First-principles data

formula  symmetry  system  functional  remark  result
aluminum nitride  -  O_i, charge +1, 1 unpaired electron  DFT-HSE06  -  distance from O to N (the 2nd nearest N) 2.50 Å; stretching force constant between O and N (the 2nd nearest N) 3.8 eV/Å²
boron nitride  #216  O_i, charge +1, 1 unpaired electron  DFT-PBEsol  from a small supercell, whose images affect the defect strongly  distance from O to N (the nearest N) 1.29 Å; stretching force constant between O and N (the nearest N) 51.6 eV/Å²; distance from O to B (the 2 nearest B) 1.48 Å; stretching force constant between O and B (the 2 nearest B) 11.0 eV/Å²